Calculated properties

Within GFN1-xTB (tight binding), GaAl2As3 [Immm] (remark: without LO-TO splitting) is found to have a highest zone-center phonon of 240 cm⁻¹.